Computed values

We ran hybrid DFT (HSE06) on NaGe2N3 in Cmc2_1 and found that its calculated smallest direct band-gap energy Eg,dir is 4.07 eV and its calculated band gap with SOC is 3.95 eV.

When the (311) surface of HfZrZn2 in Fm-3m is calculated with DFT (r2SCAN), the work function φ is 3.63 eV.

We ran RPA on RPBE's orbitals, for r2SCAN's lowest face on the W-Ni compound WNi3 in Pmmn and found that its surface formation energy calculated within the random-phase approximation (RPA) is 2.73 J/m2.

We ran r2SCAN+rVV10 on hafnium molybdenum antimonide (HfMoSb4) in Cm and found that its magnetization M is 0.00 μ_B/atom.

We ran r2SCAN+U on the (02-21) surface of Zn2Fe3CrO8 in R-3m (remark: may be polar) and found that its γ_surf is 1.50 J/m2.

When a dilute Ba solute in CoGe2 in Cmce is calculated with DFT (r2SCAN), the ΔH_sol(Ba) is 1.84 eV, the Ba dissolution enthalpy under solute-saturated conditions is 3.73 eV and the relaxation volume of the Ba solute is 22.4 Å3.

We ran the study of a defect (r2SCAN, along one configuration coordinate) on Ca at the In position in zinc indium gallium oxide (ZnInGaO4) in R3m and found that its full width at half-maximum (FWHM) of the defect-related PL band at room temperature is 0.55 eV and its defect electron-phonon coupling strength (Huang-Rhys S) is 14.0.

We ran hybrid DFT (HSE06) on Ta16Mg7AsO48 in Fmmm and found that its calculated bandgap energy is 0.00 eV.

When MgKAsO4 in R-3 is calculated with DFT (r2SCAN), the ΔHf is -2.16 eV atom⁻¹.

When calcium fluoride (CaF) in P4/nmm is calculated with r2SCAN+rVV10, the K0 is 42 GPa.

When silver copper indium telluride (AgCu7In8Te16) in I-4 is calculated with r2SCANh, the ΔHf is -0.42 eV atom⁻¹.

When Sb at the Si position in zinc-blende Ge0.5Si0.5 is calculated with a hydrogen-like model (on r2SCAN's band mass) (remark: a hydrogen-like estimate), the EC − ED (HSE06) is 0.02 eV and the deepest defect energy level above the VBM or below the CBM, whichever is closer (DFT-HSE06) is 0.02 eV.